First-principles data

| Compound | Case | Functional | Result |
|---|---|---|---|
| (Lu, Nb) co-doped monoclinic ZrO₂ (P21/c) with 6.25% Lu and 6.25% Nb on the cation sites | stress-free, one quasi-random Zr28Lu2Nb2O64 cell | r²SCAN+rVV10 | Lu effective coordination number 6.8; average length of bonds to Lu 2.221 Å; Zr effective coordination number 6.7; average length of bonds to Zr 2.141 Å; Nb effective coordination number 6.5; average length of bonds to Nb 2.045 Å |
| Lu,Nb:Hf₀.₅Zr₀.₅O₂, orthorhombic Pbcn, 12.5% Lu + 12.5% Nb on cation sites | stress-free, one quasi-random Hf12Zr12Lu4Nb4O64 cell | r²SCAN+rVV10 | Lu effective coordination number 5.8; average length of bonds to Lu 2.185 Å; Hf effective coordination number 5.7; average length of bonds to Hf 2.080 Å; Zr effective coordination number 5.7; average length of bonds to Zr 2.092 Å |